First-principles data

Q: What does optB88-vdW//rev-vdW-DF2 give for atomic B adsorbed on Mo(110) precovered with 8.9 Cl per nm² (1.12 nm² cell) (remark: the same calculation in rev-vdW-DF2 missed its lab check on clean surfaces; the surface itself rearranges; the layer rearranges into a higher form than its reference, and a lower one may exist; an adsorbed atom has sunk below the surface)?
A: The ΔE_form (ref. BH3(g) and H2(g)) is -0.41 eV and the adsorption energy penalty vs. the clean surface (positive = weaker binding) is 0.43 eV.

Q: What does rev-vdW-DF2 give for Mo(NH)Cl2 on Mo/N-terminated β-Mo2N(001) (remark: this method missed its lab check)?
A: The formation energy taking Mo(s), HCl(g), NH3(g) and H2(g) as the reference states is -3.33 eV.

Task: estimate the optB88-vdW//rev-vdW-DF2 result for OBO adsorbed on Ru(0001) (remark: the same calculation in rev-vdW-DF2 missed its lab check).
Answer: reaction energy to form it from the gases H2O, BH3 and H2 -2.97 eV

Q: What does DD-PBE0 give for F on O's site in amorphous InGaZnO4 of low density (5.24 g/cm³) (at an O site originally bonded to Ga at 1.82 Å, Ga at 1.89 Å, Zn at 2.03 Å, Fermi level at the conduction band minimum, against ½F2 and ½O2) (remark: a learned potential made the glass; not checked against measurements; one site in one model)?
A: The formation energy in charge state +1 is -0.20 eV.

Task: estimate the RPBE//rev-vdW-DF2 result for SiH3SiH2SiH2/CoSi2(111) (Si-terminated, Si precoverage 16.1 nm⁻²) (in-plane cell area 1.12 nm²) (remark: the same calculation in rev-vdW-DF2 missed its lab check on clean surfaces).
Answer: ΔE_form (ref. SiH4(g) and H2(g)) -0.01 eV

Q: What does DFT-r2SCAN give for a molecule of N2 occupying an interstice in an amorphous oxide of In and Zn in the atomic ratio 2:1 (at a void-edge site hosting molecular N2 at q = 0, neither N coordinated to a metal, E_F = E_C, N2 gas reference) (remark: a learned potential made the glass; not checked against measurements; without dispersion; one site in one model; includes a lasting rearrangement of the glass)?
A: The formation energy in charge state 0 is 1.36 eV.

Task: estimate the HISS result for an O vacancy holding one H in amorphous In-Ga oxide (In:Ga = 2:1) (mean over sites, E_F = E_c, versus ½O2 and ½H2) (remark: a learned potential made the glass; not checked against measurements).
Answer: formation energy in charge state +1 3.48 eV

Task: estimate the RPBE//rev-vdW-DF2 result for SiI3 on Ni-terminated δ-Ni2Si(100), axes b < a < c (remark: the same calculation in rev-vdW-DF2 missed its lab check; some starts fell apart, so it may be short-lived).
Answer: reaction energy to form it from the gases HI, SiH4 and H2 -3.34 eV

Q: What does DFT-r2SCAN give for the H interstitial near the interfaces of a Hf0.5Zr0.5O2/SiO2/Si(001) gate stack (6.5 Å into the Si from interface 1, the upper (001) face of Si against SiO2, bonded to 2 Si at charge +1, bonded to 1 Si at charge -1, Fermi level at the VBM of Si, against H2 molecules) (remark: one site in one model; its depth differs with its charge; not checked against measurements)?
A: The defect formation energy in charge state +1 is 1.02 eV.

Task: estimate the rev-vdW-DF2 result for CCC* on Al/Ni-terminated NiAl(110) (remark: this method missed its lab check).
Answer: ΔE_form (ref. CH4(g) and H2(g)) 6.15 eV

Q: What does optB88-vdW//rev-vdW-DF2 give for cyclo[CCHCHCHCH] adsorbed on Al-terminated Al3Ta(110) (remark: the same calculation in rev-vdW-DF2 missed its lab check)?
A: The ΔE_form (ref. CH4(g) and H2(g)) is 5.65 eV.

Task: estimate the rev-vdW-DF2 result for CHCHC adsorbed on N/Ti-terminated TiN(100) (remark: this method missed its lab check).
Answer: ΔE_form (ref. CH4(g) and H2(g)) 5.18 eV

Task: estimate the rev-vdW-DF2 result for Ta(HCl)(NH2)Cl2_ad on N-term. ε-TaN(10-11) (remark: this method missed its lab check; some starts fell apart, so it may be short-lived).
Answer: formation energy taking Ta(s), HCl(g), NH3(g) and H2(g) as the reference states -5.47 eV

Q: What does rev-vdW-DF2 give for atomic P on Co(0001) (remark: this method missed its lab check)?
A: The ΔE_form (ref. PH3(g) and H2(g)) is -1.53 eV.

Q: What does rev-vdW-DF2 give for CH2NCH on the (111) surface of iridium (remark: this method missed its lab check)?
A: The reaction energy to form it from the gases CH4, NH3 and H2 is 2.06 eV.

Task: estimate the DFT-HSE06 result for the O-site F dopant in amorphous InGaZnO (In/Ga/Zn = 1/4/1) (O site originally coordinated by three Ga at 1.80, 1.81 and 2.03 Å, Fermi level at the CBM, relative to ½F2 and ½O2) (remark: a learned potential made the glass; not checked against measurements; one site in one model).
Answer: formation energy in charge state +1 -0.43 eV